Simulation summary

Hf₂N₂Se (Immm, no. 71) was studied in TASK (remark: doubtful), where its electron effective mass equals 0.46 m_e.

Within PBEsol, gold aluminum selenide (AuAlSe₂) (I-42d, no. 122) (remark: doubtful: the gap is so narrow that the bands may be inverted) is found to have an electron effective mass of 0.05 m_e.

Within HISS, SnGeTe4 (P-42c) (remark: doubtful: it relaxed to a cell whose proportions differ from the given one's by over 8%) is found to have an electron effective mass of 0.16 m_e.

LiYOSe (R3m, no. 160) was studied in r2SCAN, where its electron effective mass equals 0.48 m_e.

Within PBEsol, NaAgCdGeSe₄ (I-4, no. 82) is found to have an electron effective mass of 0.11 m_e.

Within WC, potassium niobium sulfide (KNbS₂) (P-6m2, no. 187) is found to have an electron effective mass of 0.85 m_e.

Within TASK, MgCd₆Se₆Te (R3m, no. 160) is found to have an electron effective mass of 0.16 m_e.

cadmium tin oxide (CdSnO₃) (P2₁/m, no. 11) was studied in r2SCAN, where its electron effective mass equals 0.23 m_e.